With DFT-r2SCAN, we obtain for an isolated sheet of MoSeTe (two layers, turned 180°, Te over Mo) (remark: doubtful) an ionization potential of 5.68 eV.
Calculations on an isolated sheet of InGaSeTe (two layers, turned 180°, Se over a hollow) with r2SCAN+rVV10 (remark: doubtful) yield an ionization potential of 4.95 eV.
With revPBE+D3(BJ), we obtain for a sheet of InGaSSe an ionization potential of 5.76 eV.
With revPBE+D3(BJ)-ATM, we obtain for an isolated sheet of Y₂Te₂Se (two layers, turned 180°, Te over Y) (remark: doubtful) an ionization potential of 5.60 eV.
Calculations on a sheet of InGaTe2 (two layers, parallel, Te over a hollow) with HSEsol (remark: doubtful) yield an ionization potential of 5.48 eV.
With r2SCAN+D4, we obtain for a sheet of In2SeS (two layers, parallel, Se over a hollow) (remark: doubtful) an ionization potential of 6.27 eV.
Calculations on an isolated sheet of MoTe₂ (two layers, turned 180°, Te over Te) with rev-vdW-DF2 yield an ionization potential of 5.10 eV.
With DFT (LDA), we obtain for an isolated sheet of InS (two layers, parallel, S over S) an ionization potential of 6.33 eV.